SnSiO4 (Cmmm), -4.5% biaxial strain in the (001) plane / QSGW / calculated band gap 6.5 eV
Br₂Ca₄PSb (P2/m, No. 10) / HISS / calculated band gap 1.8 eV
Cu₂Ga₂S₃Se (C2, No. 5) / DFT (PBEsol) / bulk modulus B 83 GPa
InAl3O6 (Cm) / DFT (PBEsol) / mean atomic volume 11 A^3/atom
RhZr₂ (I4/mcm, No. 140) / HSE06 hybrid DFT / mean atomic volume 20 A^3/atom
NaS (C2/m, No. 12) / r2SCAN meta-GGA / calculated band gap 1.7 eV
H₄P₃Ra₄Sb (R3m, No. 160) / r2SCAN meta-GGA / ρ 5.370 g/cm³ / average nearest-neighbour interatomic distance 2.009 angstrom / lattice constant a 10.38 angstrom / c lattice constant 11.16 angstrom / mean first-shell distance at the Sb site 1.737 angstrom
Sr2CoO3 (Immm), on the lattice of Ca2CoO3 / CHGNet 0.3.0 (machine-learned potential) (remark: without LO-TO splitting) / highest-frequency Γ mode without LO–TO splitting 551 cm^-1
D022 MoNi₃ (I4/mmm, No. 139) / HSE06 hybrid DFT / calculated band gap 0.0 eV
CrW3Si8 (C222) / DFT (PBEsol) / mean atomic volume 13 A^3/atom
cubic perovskite CsF₃Hg, -2.4% isotropic strain within the (111) plane / GLLB-SC / calculated band gap 2.6 eV
As₂CaCdRb₂ (P4̄m2, No. 115) / MN15-L / hole conductivity effective mass (directional harmonic mean) 0.774 m_0